Calculated properties

tetragonal BaFe2As2 [I4/mmm, #139], (101) surface plane, 7.5 Å slab; PBEsol (remark: doubtful: a missing or small moment may come from starting with too little spin, or none); mean density of states in a window of roughly ±0.2 eV centred on E_F 1.307 states/eV per atom
TaVO4 [Cmmm, #65], Cl_O (next to 1 Ta and 2 V), 6.25% Cl-doped; HSE06; total magnetic moment per cell 8.98 μB; largest single-site spin moment (m_max) 1.638 μB
SrLa2In [Fm-3m, #225]; PBE+D3(BJ)+SOC (remark: doubtful: it includes the strain energy of another functional's geometry); ΔH_f -0.13 eV per atom
Al4Sb3As [P-43m]; PBE; harmonic mean of the directional hole effective masses 0.166 m0; modulus of rigidity (Hill average) 30.85 GPa; Young's modulus (Voigt–Reuss–Hill average) 77.51 GPa; maximum zone-centre vibrational frequency of the computational cell 341.6 cm⁻¹; ΔH_mix relative to AlSb (F-43m) and AlAs (F-43m) 23.81 meV per atom
tetragonal Fe2As [P4/nmm, #129], (100) surface plane, 9.2 Å slab; PET-OMat-S (machine-learned potential); E_surf 1.37 J m-2
delta-NbNi3, (100) surface plane, 4.2 Å slab; PBEsol; E_surf 2.47 J m-2
ScInN2 [C2/m]; PBE; computed smallest direct gap 2.180 eV
LiAg2Ga [Fm-3m, #225]; vdW-DF-C09; mean density of states in a window of roughly ±0.4 eV centred on E_F 0.266 states/eV per atom